Calculated properties

H transfer to the surface, BH2OC(CH3)(CHC(CH3)(O))* → BHOC(CH3)(CHC(CH3)(O))* + H*, on Ir(111) by RPBE//rev-vdW-DF2 (remark: the barrier may be far too high, as the path may not begin at the reactant's lowest pose; an earlier saddle may be higher) -> activation energy (Ea) relative to the adsorbed reactant state 0.24 eV, saddle-point energy with respect to the gaseous reactant 0.15 eV
the reaction Ru(cyclo[C(CHCH3)CHCHCHCH])(dmpd)* → Ru(dmpd)* + cyclo[C(CHCH3)CHCHCHCH]* on Ru(10-11), dmpd: 2,4-dimethylpentadienyl by r2SCAN+rVV10//rev-vdW-DF2 (remark: the same calculation in rev-vdW-DF2 missed its lab check; close to its periodic image, so may depend on the cell's size; the barrier may be too low, as DFT didn't follow the whole path; the saddle is mainly another motion than the bond's breaking) -> activation energy (Ea) relative to the adsorbed reactant state 0.41 eV
elementary step CH3N* + * → CH2N* + H* on Mo3Si(110) with Si termination by rev-vdW-DF2 (remark: this method missed its lab check) -> activation energy (Ea) relative to the adsorbed reactant state 0.88 eV
the reaction AlHF* → AlH* + F* on Al-terminated Al3Ti(110) by rev-vdW-DF2 (remark: this method missed its lab check) -> activation energy (Ea) relative to the adsorbed reactant state 0.52 eV
reaction Ni(cyclo[CCHCHCHCH])(Cp)* → Ni(Cp)* + cyclo[CCHCHCHCH]* on Al/Ni-terminated NiAl(110) by optB88-vdW//rev-vdW-DF2 (remark: the same calculation in rev-vdW-DF2 missed its lab check; the saddle has no imaginary mode on a rigid slab) -> activation energy (Ea) relative to the adsorbed reactant state 0.37 eV
the reaction CoCl* → Co* + Cl* on Si-terminated CoSi2(111) precovered with 2.7 Co per nm², 1.12 nm² cell by RPBE//rev-vdW-DF2 (remark: the program warned about an electronic state) -> activation energy (Ea) relative to the adsorbed reactant state 0.03 eV, reverse activation energy relative to the separately adsorbed products 0.01 eV, difference in gas-referenced transition-state energy between the covered and clean surfaces (covered − clean) -0.27 eV
the reaction Mo(NH)(OH)Cl* → Mo(NH)Cl* + OH* on Mo/N-terminated β-Mo2N(001) by optB88-vdW//rev-vdW-DF2 (remark: the same calculation in rev-vdW-DF2 missed its lab check) -> activation energy (Ea) relative to the adsorbed reactant state 0.61 eV
reaction cyclo[CH(SiCl)CHCHCHCH]* → cyclo[CH(Si)CHCHCHCH]* + Cl* on Si-terminated hexagonal MoSi2(10-11) by optB88-vdW//rev-vdW-DF2 (remark: the same calculation in rev-vdW-DF2 missed its lab check) -> activation energy (Ea) relative to the adsorbed reactant state 0.32 eV
elementary step Al(CH3)Br* + * → AlBr* + CH3* on Al-terminated Al3Ta(110) by optB88-vdW//rev-vdW-DF2 (remark: the same calculation in rev-vdW-DF2 missed its lab check; the saddle has no imaginary mode on a rigid slab) -> activation energy (Ea) relative to the adsorbed reactant state 0.72 eV
the reaction SiF(CH3)2* → SiFCH3* + CH3* on Mo(110) by RPBE//rev-vdW-DF2 -> activation energy (Ea) relative to the adsorbed reactant state 0.62 eV
surface reaction SiF2CH3_ads → SiFCH3_ads + F_ads on single-crystal W(110) by RPBE//rev-vdW-DF2 -> activation energy (Ea) relative to the adsorbed reactant state 0.54 eV
elementary step cyclo[C(CH3)(SiH3)CHCHCHCH]* → cyclo[C(CH3)(SiH2)CHCHCHCH]* + H* on ScSi(010) (Sc/Si termination, lattice parameters c < a < b) by rev-vdW-DF2 (remark: this method missed its lab check; the program warned about an electronic state; it probably has a faster way to split) -> activation energy (Ea) relative to the adsorbed reactant state 0.32 eV, saddle-point energy with respect to the gaseous reactant -1.78 eV
reaction Rh(C2H4)(acac)* → Rh(acac)* + C2H4* on Rh(211), acac: acetylacetonate by RPBE//rev-vdW-DF2 -> activation energy (Ea) relative to the adsorbed reactant state 0.57 eV
reaction Al(CH3CH(CH2)CH3)(CH2CHCH2)* → Al(CH3CH(CH2)CH3)* + CH2CHCH2* on Al/Rh-terminated RhAl(110) by r2SCAN+rVV10//rev-vdW-DF2 (remark: the same calculation in rev-vdW-DF2 missed its lab check) -> activation energy (Ea) relative to the adsorbed reactant state 0.13 eV
the reaction Ru(CH3C(CH2)C(CH2)CH2)(CO)3* → Ru(CO)3* + CH3C(CH2)C(CH2)CH2* on Al-terminated RuAl(100) by rev-vdW-DF2 (remark: this method missed its lab check) -> activation energy (Ea) relative to the adsorbed reactant state 0.01 eV
CHCHC* dissociation into CHC* and CH* on the Co/Si-terminated CoSi(100) surface by r2SCAN+rVV10//rev-vdW-DF2 (remark: the same calculation in rev-vdW-DF2 missed its lab check; the slab's lower magnetic state isn't used) -> activation energy (Ea) relative to the adsorbed reactant state 1.83 eV
surface reaction Ir(CH2CHCH2)3(a) → Ir(CH2CHCH2)2(a) + CH2CHCH2(a) over Si-terminated IrSi(011) (axes b < a < c) by optB88-vdW//rev-vdW-DF2 (remark: the same calculation in rev-vdW-DF2 missed its lab check; the barrier may be far too high, as the path may not begin at the reactant's lowest pose; DFT didn't follow the whole path) -> activation energy (Ea) relative to the adsorbed reactant state 0.81 eV, saddle-point energy with respect to the gaseous reactant -1.59 eV
surface dissociation step Hf(NH3)Cl4* + * → Hf(NH2)Cl4* + H* on Hf/N-terminated HfN(100) by rev-vdW-DF2 (remark: this method missed its lab check; the program warned about an electronic state; a much lower path may exist) -> activation energy (Ea) relative to the adsorbed reactant state 1.67 eV
elementary step Nb(CH3)2Cl2* + * → Nb(CH3)2Cl* + Cl* on NbSi2(10-12) with Si termination by r2SCAN+rVV10//rev-vdW-DF2 (remark: the same calculation in rev-vdW-DF2 missed its lab check; the surface itself rearranges; the barrier may be far too high, as the path may not begin at the reactant's lowest pose) -> activation energy (Ea) relative to the adsorbed reactant state 0.79 eV
elementary step CHCHC(ad) → CHC(ad) + CH(ad) on TiSi(210) terminated by Si atoms (axis order b < c < a) by optB88-vdW//rev-vdW-DF2 (remark: the same calculation in rev-vdW-DF2 missed its lab check) -> activation energy (Ea) relative to the adsorbed reactant state 1.38 eV
TiCl3* → TiCl2* + Cl* on the Si-terminated C54-TiSi2(111) surface by rev-vdW-DF2 (remark: this method missed its lab check; the saddle has no imaginary mode on a rigid slab; an earlier saddle may be higher; the saddle is mainly another motion than the bond's breaking) -> activation energy (Ea) relative to the adsorbed reactant state 0.23 eV
bond scission in SiCl2I* yielding SiClI* + Cl* on Si-terminated HfSi(210) (axes chosen so that b < c < a) by optB88-vdW//rev-vdW-DF2 (remark: the same calculation in rev-vdW-DF2 missed its lab check) -> activation energy (Ea) relative to the adsorbed reactant state 0.09 eV
surface dissociation step CNH2* + * → CNH* + H* on N/Ti-terminated TiN(100) by optB88-vdW//rev-vdW-DF2 (remark: the same calculation in rev-vdW-DF2 missed its lab check) -> activation energy (Ea) relative to the adsorbed reactant state 0.92 eV
PtO(acac)* → Pt(acac)* + O* on the Pt(111) surface, acac: acetylacetonate by RPBE//rev-vdW-DF2 -> activation energy (Ea) relative to the adsorbed reactant state 0.10 eV
reaction Ru(CH2C(CH)CH2)* → Ru* + CH2C(CH)CH2* on Ru/Si-terminated CsCl-type RuSi(110) by optB88-vdW//rev-vdW-DF2 (remark: the same calculation in rev-vdW-DF2 missed its lab check) -> activation energy (Ea) relative to the adsorbed reactant state 1.47 eV
elementary step cyclo[C(O)CHCHCHCHCHCHCH]* → cyclo[C(O)CCHCHCHCHCHCH]* + H* on the Cu(111) surface by RPBE//rev-vdW-DF2 -> activation energy (Ea) relative to the adsorbed reactant state 1.30 eV
the reaction ScCl3* → ScCl2* + Cl* on Al/Sc-terminated Al3Sc(111) precovered with 16.4 Al per nm², 1.16 nm² cell by RPBE//rev-vdW-DF2 (remark: the surface itself rearranges; the barrier may be too high, as the path starts above the reactants' lowest state; the layer rearranges into a lower form than its reference) -> activation energy (Ea) relative to the adsorbed reactant state 0.92 eV
reaction Ti(N(CH3)2)* → Ti(CH3NCH2)* + H* on Al-terminated γ-TiAl(110) by r2SCAN+rVV10//rev-vdW-DF2 (remark: the same calculation in rev-vdW-DF2 missed its lab check; the energy of spin polarization is rev-vdW-DF2's; the barrier may be too low, as DFT didn't follow the whole path; the slab's lower magnetic state isn't used) -> activation energy (Ea) relative to the adsorbed reactant state 0.56 eV
surface reaction CH3CH(CH2)NC_ads → CH3C(CH2)NC_ads + H_ads on single-crystal Ni(111) by rev-vdW-DF2 (remark: this method missed its lab check) -> activation energy (Ea) relative to the adsorbed reactant state 0.52 eV
reaction TaH2(Cp)* → TaH2* + (Cp)* on N-terminated ε-TaN(10-11) by RPBE//rev-vdW-DF2 (remark: a much lower path may exist; DFT didn't follow the whole path) -> activation energy (Ea) relative to the adsorbed reactant state 1.96 eV
the reaction CH2NH2* → CH2NH* + H* on Si-terminated tetragonal WSi2(112) by optB88-vdW//rev-vdW-DF2 (remark: the same calculation in rev-vdW-DF2 missed its lab check) -> activation energy (Ea) relative to the adsorbed reactant state 1.03 eV
Co(0001)-mediated dissociation SiH2N(C(CH3)(NCH(CH3)2))(CH(CH3)2)_ad → SiHN(C(CH3)(NCH(CH3)2))(CH(CH3)2)_ad + H_ad by RPBE//rev-vdW-DF2 (remark: the barrier may be far too high, as the path may not begin at the reactant's lowest pose) -> activation energy (Ea) relative to the adsorbed reactant state 1.16 eV